DFT results

HSE06 predicts that interstitial H near the interface of amorphous Al2O3 on β-Ga2O3(-201) (0.2 Å into the β-Ga2O3 from interface 1, bonded to 1 O at charge +1, bonded to 3 Al at charge -1) (remark: one site in one model; one charge is only metastable; this method missed its lab check) has a (+1/0) defect level above EV of β-Ga2O3 of 5.90 eV, a transition level below conduction band of β-Ga2O3 (+1/0) of -1.71 eV, a (+1/0) charge transition level above the VBM of amorphous Al2O3 of 5.22 eV, an Ec − E(+1/0), amorphous Al2O3 of 0.22 eV, a (+1/-1) defect level above EV of β-Ga2O3 of 4.34 eV and a transition level below conduction band of β-Ga2O3 (+1/-1) of -0.14 eV.
HISS gives a near-interface O vacancy in a-SiO2/β-Ga2O3(-201) (1.2 Å into the β-Ga2O3 from interface 2, at a site bonded to 3 Ga + 1 Si) (remark: one site in one model; a metastable level in HSE06; the same calculation in HSE06 missed its lab check) a (+1/0) defect level above EV of β-Ga2O3 of 3.58 eV.